DFT results

LDA run on HfNb2Mo3N6 in P-62m (remark: doubtful: it includes the strain energy of another functional's geometry) finished: mixing energy relative to NbMoN2 and HfMoN2 in the P-6m2 structure = -9.412 meV per atom